{"compound": "Bi16I6Pt11", "space_group": "P4212, no. 90", "system": "(001) face", "method": "RPBE", "remark": "relaxed again to a volume 10% larger than its try's", "RPBE-calculated adsorption energy E_ads for OOH [eV]": 3.91}